First-principles data

[r2SCAN+rVV10 on rescaled rev-vdW-DF2 geometries] sulfur incorporated substitutionally at one lattice site 5.2 Å into ferromagnetic nickel from its (100) surface (remark: the same calculation in rev-vdW-DF2 missed its lab check on pure metals): substitution energy (S taken from gaseous H2S minus H2, Ni returned to ferromagnetic solid Ni) = 0.52 eV
[RPBE//rev-vdW-DF2] the reaction CH3C(O)NCH* + O* → CH3C(O)NC* + OH* on Cu(111): activation barrier from the separately adsorbed reactants = 0.48 eV
[r2SCAN + T-matrix and Boltzmann transport] β-N₄Si₃, C(Si) center, uncharged defects, concentration 1×10^20 cm^-3 (remark: this method missed its lab check; this method makes the pure crystal's conductivity far too high): lattice thermal conductivity at 300 K (perpendicular to c) = 116 W/(m K), lattice thermal conductivity at 300 K (along c) = 245 W/(m K)
[r2SCAN+rVV10] SiMe2(NMe2)2 adsorbed on bare amorphous InGaZnO4, associative (non-dissociative) adsorption at 0.86 nm⁻² (remark: one small patch, and a learned potential made the glass): shortest bond from adsorbate N to surface Zn = 2.13 Å, largest change in Si-N bond length on adsorption = 0.073 Å, largest change in C-N bond length on adsorption = 0.055 Å, largest change in Si-C bond length on adsorption = -0.020 Å
[ωB97M-V//ωB97X-D3(BJ)] gaseous B(SH), name: (sulfanyl)boron: B 2p share of the extra electron's orbital in the relaxed anion = 75 %, H 1s share of the extra electron's orbital in the relaxed anion = 12 %, share of the extra electron's orbital in the relaxed anion that lies outside the free atoms' occupied shells = 8 %, root-mean-square radius of the extra electron's orbital in the relaxed anion = 1.9 Å
[CCSD(T)//ωB97X-D3(BJ)] AlF₂ → AlF + F (gas phase) (remark: not checked against measurements): bond dissociation energy at 0 K = 4.53 eV
[ωB97M-V/SMD//B3LYP-D4 with 12 explicit outer waters plus a DLPNO-CCSD(T) correction found without them] aqueous equilibrium C3H12N2²⁺ ⇌ C3H11N2⁺ + H⁺, ligand, in any protonation state: 1,3-diaminopropane (remark: the method's mean absolute error on like measurements is 1.0 log units; a structure keeps a stray imaginary mode): pKa at 25 °C = 10.9
[r2SCAN+rVV10] clean tungsten (110) surface, reaction HfCp2Cl2 → Hf(C5H5)2Cl* + Cl* (HfCp2Cl2 = dichlorobis(cyclopentadienyl)hafnium) at a full inhibitor layer of (dimethylamino)trimethylsilane (bound by SiMe3(NMe2) → SiC5H14N* + ½ H2; 2.0 per nm²), less one molecule per cell,, 1.48 nm² of surface per supercell (remark: not checked against measurements): reaction energy (from the separated reactants to the adsorbed products) = -2.15 eV
[HSE06 on r2SCAN geometries] a-Ga-Zn-O (cation ratio Ga:Zn = 2:1), Ga atom (bonded to 6 O; to 5 O without the defect; 3.81 Å from the defect) at an O vacancy holding one H (charge +1; as H on metal; the missing O was bonded to 2 Ga and 1 Zn; nearest metals Ga at 1.8 Å, Zn at 2.0 Å, Ga at 2.5 Å, Zn at 3.1 Å and Ga at 3.3 Å) (remark: such values missed their lab check; a learned potential made the glass): quadrupole coupling C_Q of ⁷¹Ga = 17.3 MHz
[scalar-relativistic r2SCAN] free pair of neutral lutetium and osmium atoms, collision treated classically, repulsive wall only, lowest state found, as a function of relative translational energy (remark: not checked against measurements): momentum-transfer cross section (at 100 eV) = 4.92 Å², momentum-transfer cross section (at 300 eV) = 3.40 Å², momentum-transfer cross section (at 1000 eV) = 2.10 Å², momentum-transfer cross section (at 3000 eV) = 1.25 Å²
[RPBE//r2SCAN+rVV10] AlN(0001), with three F for every four top Al atoms, reaction AlCl* + F* + SiCl4(g) → AlCl2* + SiFCl3(g) at a top Al atom (originally bonded to 3 N and 3 F), periodic surface cell, 1.33 nm² in area (remark: not checked against measurements; the polar slab has an unscreened field): reaction energy of the ligand's uptake = -0.39 eV
[HSE06] wurtzite ZnO [P63mc], Ru on Zn's site, charge +3, spin 1/2, about Cs symmetry, nucleus: Ru with 5 O at 1.77 to 2.08 Å, part of the defect and with the most spin (remark: transition-metal guests' couplings missed their lab check; the orbital term is left out, and may be large): principal ¹⁰¹Ru hyperfine value (smallest in size) = 17.2 MHz, principal ¹⁰¹Ru hyperfine value (middle in size) = 51.6 MHz, principal ¹⁰¹Ru hyperfine value (largest in size) = 135 MHz, core-polarization part of the isotropic ¹⁰¹Ru hyperfine coupling = 20.8 MHz